* Ru5Pt3 (P-6m2): GGA-PBEsol bulk elastic modulus 319 GPa
* Sn$_2$GeSi$_3$N$_8$ (Pm), (001) biaxial strain, ε = -1%: PBE+D3 calculated lowest direct bandgap 2.050 eV
* CdCu$_3$S$_3$Se (Amm2): PET-MAD-S 1.6 (machine-learned potential) volume 19.6 Å^3/atom
* hafnium iridium silicide Hf$_3$IrSi$_4$ (Pm): PET-OMat-S (machine-learned potential) lowest zone-centre optic mode frequency (negative when imaginary) 75.92 cm⁻¹
* Ge$_2$C (I4/mmm): rev-vdW-DF2 (remark: doubtful) density of electronic states g(E) within roughly 0.2 eV on either side of the Fermi level 0.410 states/eV per atom
* vanadium indium carbide V$_2$InC (P6$_3$/mmc): r²SCAN lattice constant a 3.008 Å, unit-cell parameter c 13.54 Å, ρ$_{calc}$ 7.160 g/cc, ⟨d$_{NN}$⟩ 2.250 Å, shortest In–neighbor distance in the first coordination shell 2.907 Å, maximum distance from In to its first-shell neighbors 3.008 Å
* Li2TaSbO6 (P4/m), at 6 GPa: GGA-PBE lattice constant a 5.339 Å, unit-cell parameter c 3.908 Å, ρ$_{calc}$ 6.150 g/cc, ⟨d$_{NN}$⟩ 2.041 Å, shortest O–neighbor distance in the first coordination shell 1.954 Å, maximum distance from O to its first-shell neighbors 1.975 Å
* Cu-Al compound CuAl$_5$ (Amm2): EAM (force field) (remark: doubtful: it relaxed to a cell whose proportions differ from the given one's by over 8%) isotropic shear modulus μ (Hill approximation) 30.57 GPa, E$_{VRH}$ 82.50 GPa